Calculated properties

an isolated pair of neutral Ca and Te atoms (lowest electronic state found, relative to the separate atoms) was studied in scalar-relativistic CCSD(T) (remark: not checked against measurements), where its E_int at R = 0.6 Å equals 1040.4 eV, its E_int at R = 0.7 Å equals 619.1 eV, its E_int at R = 0.8 Å equals 393.4 eV, its E_int at R = 0.9 Å equals 261.8 eV, its E_int at R = 1 Å equals 179.5 eV and its E_int at R = 1.1 Å equals 124.2 eV.
the aqueous conversion of [In(C2H3O2)2(H2O)4]⁺ (octahedral, singlet, ligand bound by 2 carboxyl O) to [In(C2H3O2)2(H2O)5]⁺ (pentagonal bipyramidal, singlet, ligand bound by 2 carboxyl O) (balanced by liquid water; ligand, in any protonation state: acetate) was studied in LC-ωPBE-D3(BJ)/SMD//B3LYP-D4 with no outer waters (remark: not checked against measurements), where its change in standard Gibbs free energy at 25 °C equals 28.6 kJ mol⁻¹.
Within optB86b-vdW, a parallel bilayer of CdI2-type ZnCl2 on H-MoTe2 in AbA AbC stacking (site letters run upward, cations lowercase and anions uppercase, layers constrained to equal in-plane lattice constants) (remark: not checked against measurements) is found to have an out-of-plane potential difference (top minus bottom, in vacuum) of 82.3 mV.
Migration of the cobalt interstitial in B2 Zr1 (space group P6/mmm) was studied in DFT-r2SCAN (remark: not checked against measurements), where its migration energy in the (001) plane equals 1.58 eV, its E_m (3D) equals 1.81 eV, its relative energy of the true interstitial configuration, referenced to the most stable configuration with the atom on a host site equals 0.89 eV and its direct interstitial hopping barrier (no intermediate substitutional configuration) equals 0.69 eV.
Within DFT-r2SCAN, ZrO2 with the monoclinic P21/c structure and dual cation substitution by Zn (3.12%) and Mo (3.12%) (σ = 0, single SQS configuration, Zr30ZnMoO64) (remark: not checked against measurements) is found to have a smallest pseudocubic lattice constant of 5.144 angstrom, an intermediate edge length of the pseudocubic cell of 5.211 angstrom and a max(a_pc, b_pc, c_pc) of 5.328 angstrom.
Within PBE0-D3(BJ)//ωB97X-D3(BJ), the gas-phase dissociation SeEtF → SeF + C2H5 (remark: not checked against measurements) is found to have an energy required to break the bond at T = 0 K of 2.65 eV.
An In atom (bonded to 5 O; to 6 O without the defect; 3.98 Å from the defect) at an O vacancy holding one H (charge -1; as H on metal; the missing O was bonded to 1 In and 3 Ga; nearest metals In at 2.0 Å, Ga at 2.1 Å, Ga at 2.2 Å, Ga at 2.4 Å and Ga at 3.2 Å) in a-InGaO (In:Ga = 1:2) was studied in DFT-r2SCAN (remark: such values missed their lab check, which had only other elements; a learned potential made the glass; metals trap two of the electrons, and in HSE06 such forms are almost never as stable as charge +1), where its ¹¹⁵In NMR quadrupolar coupling parameter C_Q equals -260 MHz and its η_Q equals 0.88.
Within HSE06-D3(BJ)//r2SCAN+rVV10, the reaction [C6H5N]H* + Ru(EtCp)2 → [C6H5N]Ru(EtCp)* + EtCpH (Ru(EtCp)2 = bis(ethylcyclopentadienyl)ruthenium) at a full inhibitor layer of aniline (bound by aniline + OH* → C6H6N* + H2O; 3.9 per nm²) on a-Ta2O5 with a surface OH coverage of 4.7 per nm² (1.27 nm² periodic slab model) (remark: not checked against measurements; one patch of a glass that a learned potential made; the separated products may be too high; the slab has a lower form) is found to have an E(separated products) − E(separated reactants) of 2.24 eV.
Within transition-state theory on r2SCAN+rVV10, the reaction PH2(tBu) → PH(tBu)* + H* (PH2(tBu) = (tert-butyl)phosphine) on bare Si(100), with buckled dimers (p(2×2)) (1.18 nm² cell, gas at 10 Pa) (remark: this method missed its lab check on sticking probabilities; a by-product's leaving isn't counted; a lower path may exist; the product can fall back, so it assumes a further step that takes 1 s) is found to have a log10 of the net turnover frequency in s⁻¹ at 150 °C, neglecting competing reactions of 4.4, a log10 of the net turnover frequency in s⁻¹ at 250 °C, neglecting competing reactions of 4.4, a log10 of the net turnover frequency in s⁻¹ at 350 °C, neglecting competing reactions of 4.2 and a log10 of the net turnover frequency in s⁻¹ at 450 °C, neglecting competing reactions of 2.8.
Within binary-encounter-Bethe (BEB) theory on Hartree-Fock orbitals with an ωB97M-V threshold, gaseous Rh(EtCp)(C2H4)2 (name: (ethylcyclopentadienyl)bis(ethylene)rhodium) (remark: not checked against measurements; Hartree-Fock's electronic state may differ from DFT's) is found to have a total electron-impact ionization cross section at 50 eV of 29.9 Å², a total electron-impact ionization cross section at 70 eV of 31.8 Å², a total electron-impact ionization cross section at 100 eV of 31.0 Å², a total electron-impact ionization cross section at 200 eV of 24.8 Å², a total electron-impact ionization cross section at 500 eV of 14.6 Å² and a total electron-impact ionization cross section at 1000 eV of 8.89 Å².
an isolated system of one neutral chlorine atom and one neutral manganese atom (spin treatment: unrestricted, state: lowest found) was studied in scalar-relativistic MP2 (remark: unlike r2SCAN's), where its excess of α over β electrons at an interatomic distance of 0.4 Å equals 0.00, its excess of α over β electrons at an interatomic distance of 0.9 Å equals 0.00 and its excess of α over β electrons at an interatomic distance of 1 Å equals 2.
Within DFT-r2SCAN, Cl at the Σ11 (113)[1-10] symmetric tilt grain boundary in bcc Mo (substituting on the most compressed Mo site, one solute atom per 0.99 nm²) (remark: this method missed its lab check; the solute relaxes over 1 Å off that site) is found to have a segregation energy relative to a substitutional site in bulk Mo (negative = favorable segregation) of -2.14 eV.
Interstitial Si in 4H-SiC (space group P63mc) (4H polytype, charge -2, C1 symmetry, local vibrational mode: the highest of 4 found about its light atoms, mostly of atoms other than the defect's Si) was studied in RPBE at r2SCAN's lattice (remark: further local modes may be missing; may lie within the host's longitudinal optical band), where its ν_harm equals 958 cm-1.
gaseous ReS2 (name: rhenium disulfide) was studied in PBE0-D3(BJ)//ωB97X-D3(BJ) (remark: the doublet is spin-contaminated, so the true gap may differ much), where its electronic spin-state splitting E_doublet − E_quartet equals 0.42 eV.
Within ωB97M-V/SMD//B3LYP-D4 with no outer waters, the aqueous-phase ligand exchange [Ga(HO2)2(H2O)4]⁺ + HO2⁻ → [Ga(HO2)3(H2O)2] + 2 H2O (ligand, in any protonation state: peroxide) (remark: this method missed its lab check; the method's mean absolute error on like measurements is 8.1 log units) is found to have a log10 of the complex formation constant at 25 °C of 15.8 and a standard Gibbs energy of reaction (Δ_rG°) at 25 °C of -90.3 kJ mol⁻¹.
A C atom (in C6H16N, which has no bond to the surface; bonded to 2 H, N and C; one of 3 alike) of reacted NEt3 (turned into C6H16N (with H from the slab, with no bond to the surface)) on amorphous SiO2 with 4.1 OH per nm² (coverage 0.69 per nm²) was studied in PBEsol ΔSCF on r2SCAN+rVV10 geometries (remark: not checked against measurements; one small patch, and a learned potential made the glass; the surface is metastable, as it has a lower form; other products may be lower), where its core-level C 1s binding-energy shift (relative to C bonded to 2 H, N and C in gaseous NEt3) equals 0.64 eV.
the [WOF4(H2O)] species in an aqueous medium (six-coordinate octahedral, total spin 0) was studied in ωB97M-V/SMD//B3LYP-D4 with 12 explicit outer waters, where its total IAO charge on the outer water molecules equals 0.17 e.
The reaction Ru(tmm)(CO)3 → Ru(tmm)(CO)2* + CO* (Ru(tmm)(CO)3 = tricarbonyl(trimethylenemethane)ruthenium) at a full inhibitor layer of bis(dimethylamino)dimethylsilane (bound by SiMe2(NMe2)2 → SiC6H17N2* + ½ H2; 1.9 per nm²) on bare Ru(0001) slab (A = 1.57 nm², P = 10 Pa) was studied in transition-state theory on r2SCAN+rVV10 (remark: not checked against measurements; from a constrained structure, not a true saddle; the inhibitors move aside, over an unknown barrier; the top may be a constrained point on the way into the layer; with estimated vibrations), where its base-10 logarithm of the Arrhenius A factor for reaction from the adsorbed precursor state in s⁻¹ at 250 °C equals 12.1 and its log10 of the first-order rate constant for reaction of the adsorbed species, in s⁻¹, at 250 °C equals 0.2.
Within DFT-r2SCAN, an additional F atom in a-TiN (mean over cells, at the highest saddle of the easiest endless path) (remark: a learned potential made the glass) is found to have a distance from F to the nearest host atom of 1.98 Å and a coordination number of F of 4.
SiMe3(NMe2) adsorbed on bare bixbyite In2O3(111) (not dissociated, surface concentration 0.56E14 cm-2) was studied in r2SCAN+rVV10, where its surface deformation energy equals 0.20 eV, its ΔE_def of the adsorbate equals 0.39 eV, its interaction energy (E_int) of the distorted fragments, adsorbate and surface equals -2.03 eV and its non-local van der Waals contribution to the adsorption energy equals -0.61 eV.
Within HSE06 on r2SCAN geometries, an O atom (neighbours Ga at 1.86 Å (which has 4 O), Ga at 1.88 Å (4 O), Zn at 1.98 Å (4 O); 2.56 Å from the defect) at interstitial H (charge -1; as H on metal; nearest metals Ga at 1.6 Å, Ga at 2.1 Å, Zn at 3.3 Å, In at 3.3 Å and Ga at 3.3 Å) in a-InGaZnO4 (remark: such values missed their lab check; a learned potential made the glass; usually not the lowest form at this charge; the sign means little, as η is near 1) is found to have a ¹⁷O QCC (C_Q) of 5.37 MHz and a η_Q of 0.88.
Within DFT-r2SCAN, an In atom (bonded to 5 O; 3.70 Å from the defect) at an O vacancy holding two H (charge 0; as two H on metals; the missing O was bonded to 4 Zn; nearest metals Zn at 1.9 Å, Zn at 2.0 Å, Zn at 2.1 Å, Zn at 2.1 Å and Zn at 3.7 Å) in amorphous In-Ga-Zn oxide (In:Ga:Zn = 1:1:4) (remark: such values missed their lab check, which had only other elements; a learned potential made the glass; includes a lasting rearrangement of the glass; the sign means little, as η is near 1) is found to have a ¹¹⁵In NMR quadrupolar coupling parameter C_Q of 154 MHz and a η_Q of 1.
One impact of a neutral 48 eV Ar atom on (0001) surface of graphite (incident along the normal, aimed at a point 0.1 Å from the highest C atom, on a line that passes 0.10 Å from C at the top and 1.36 Å from C at the top, slab at 0 K, depths below the host's highest atom, negative above it) was studied in r2SCAN molecular dynamics (remark: one trajectory, not a mean), where its kinetic energy of the impinging particle at a simulation time of 39.2 fs equals 0.74 eV, its kinetic energy of the impinging particle at a simulation time of 75 fs equals 2.78 eV, its kinetic energy of the impinging particle at a simulation time of 88.9 fs equals 4.68 eV, its kinetic energy of the impinging particle at a simulation time of 102.8 fs equals 5.37 eV, its kinetic energy of the impinging particle at a simulation time of 128.6 fs equals 5.73 eV and its kinetic energy of the impinging particle at a simulation time of 140.9 fs equals 5.72 eV.
Within ωB97M-V//r2SCAN+rVV10, the etch reaction HfF4(s) + CO(g) → HfF4(CO)(g) of bulk HfF4 (space group C2/c) (remark: only r2SCAN+rVV10 has a lab check's verdict) is found to have an overall reaction energy per removed atom of 2.46 eV.
Within r2SCAN+rVV10, an unsupported 8-cation-layer Hf0.5Zr0.5O2 (110) slab cleaved from the monoclinic P21/c phase (ordering: alternating Hf/Zr planes, biaxial strain: +1.5%, adsorbates: none) (remark: not checked against measurements) is found to have an average cation Bader charge in cation layer 1 (counted from the surface with the higher vacuum level) of 2.59 e, an average cation Bader charge in cation layer 2 (counted from the surface with the higher vacuum level) of 2.65 e, an average cation Bader charge in cation layer 3 (counted from the surface with the higher vacuum level) of 2.66 e, an average cation Bader charge in cation layer 4 (counted from the surface with the higher vacuum level) of 2.66 e, an average cation Bader charge in cation layer 5 (counted from the surface with the higher vacuum level) of 2.66 e and an average cation Bader charge in cation layer 6 (counted from the surface with the higher vacuum level) of 2.66 e.
MoCl5 adsorbed on a full inhibitor layer of 1,2-ethanedithiol (bound by ethanedithiol + NH2* → C2H5S2* + NH3; 3.4 per nm²), less one molecule per cell, on NH2/NH-terminated amorphous Si3N4 (4.3 NH2/nm², 4.3 NH/nm²) (A = 1.16 nm², P = 10 Pa) was studied in transition-state theory on HSE06-D3(BJ)//r2SCAN+rVV10 (remark: not checked against measurements; one patch of a glass that a learned potential made; the reference layer relaxed to a lower form; the slab has a lower form; with estimated vibrations), where its base-10 logarithm of the equilibrium fractional coverage of the intact adsorbate at 400 °C, without reactions equals -3.3.
Within r2SCAN-D4//ωB97X-D3(BJ), the gas-phase dissociative ionization e⁻ + SnMe3(OSiH3) → SnMe3 + SiH3O⁺ (rearranged) + 2 e⁻ (remark: not checked against measurements) is found to have a thermodynamic threshold energy at 0 K of 10.56 eV.
Within ωB97M(2)//ωB97M-V, the gas-phase reaction SeHCl → Se + HCl (remark: not checked against measurements; the products need a change of spin) is found to have an enthalpy of activation at 298 K (one step) of 196.5 kJ mol⁻¹.
Within rev-vdW-DF2, the reaction CH3CHC(O)CHCCC* + O* → CH2CHC(O)CHCCC* + OH* on Ir(211) is found to have a d_TS(C-H), breaking bond of 1.32 angstrom, a d_TS(H-O), forming bond of 1.30 angstrom, an absolute value of the transition-state imaginary frequency, frozen slab of 1229 cm-1, a transition-state net Bader charge of the adsorbate of -1.56 e and a zero-point energy contribution to the forward activation barrier of -0.14 eV.
the reaction 1/4 [CuCl]4(g) + 1/2 H2(g) → Cu(s) + HCl(g) was studied in ωB97M-V with measured sublimation enthalpies (remark: this method missed its lab check), where its Δ_rH(298 K) equals 0.03 eV.
Oxygen-vacancy-assisted migration of oxygen-site nitrogen in monoclinic HfO2 (space group P21/c) (path: the lowest for long-range travel along one line, charge +1) was studied in DFT-PBEsol (remark: not checked against measurements), where its migration energy barrier equals 2.23 eV.
Within r2SCAN ΔSCF, a Zn atom (neighbours O at 1.86, 1.95, 1.98 and 2.19 Å; nearest metal Zn at 2.85 Å) in amorphous InGaZnO_x (In/Ga/Zn molar ratio 3/1/2) (quenched structure 7, no defects) (remark: not checked against measurements; a learned potential made the glass) is found to have a Zn 2p XPS binding energy shift vs. the mean over Zn atoms in the defect-free film of -0.12 eV.